With r²SCAN+rVV10, we obtain for the reaction Ti-O + HF → Ti-F + H-O of one molecule with one Ti-O bond in amorphous phase of TiO2 (at one 1.79 Å bond picked for a low product, with the attacked Ti bonded to 5 O, and the leaving O to 2 Ti at an angle of 138° to the bond, in the product) (remark: a learned potential made the glass; other bonds change too; the attacked bond doesn't fully break) a Bader charge on Ti at the site of attack of 2.34 e, a Bader charge of the leaving oxygen of -1.26 e, a Bader charge q of the F from the incoming molecule of -0.63 e and a q_Bader(transferred H) of 0.67 e.